α-cristobalite SiO2(101) with 4.9 NH2 per nm², band of the rock of NH2 bonded to Si (mixed with the motion of the slab's own bonds; Si-N stretch of NH2 bonded to Si; 9 modes per cell), 1.6 nm² cell | DFT-PBEsol (remark: not checked against measurements; one of several forms of this termination) | infrared intensity (per cell, field normal to the surface) 360 km/mol
H-saturated Si(100)-2×1 (two H per dimer, one on each Si), band of the scissor of CH2 bonded to C and N (mixed with the antisymmetric deformation of CH3 bonded to C; one mode per cell) at the reacting site after the step Si-H* + Hf(NEtMe)4 → Si-NEtMe* + HfH(NEtMe)3, cell area 1.2 nm² | DFT-PBEsol (remark: not checked against measurements; the product may have lower forms; rough, from few k-points) | infrared intensity (per cell, summed over both in-plane directions) 23 km/mol